orthorhombic PbBr2 (space group Cmce, orthorhombic), +3% biaxial strain parallel to (001) by r2SCAN+rVV10 (remark: without LO-TO splitting) → highest optical phonon frequency at Γ 137 cm-1
monoclinic Sc2In2GaN5 (space group Cm, monoclinic) by HSEsol → calculated minimum vertical band gap 3.083 eV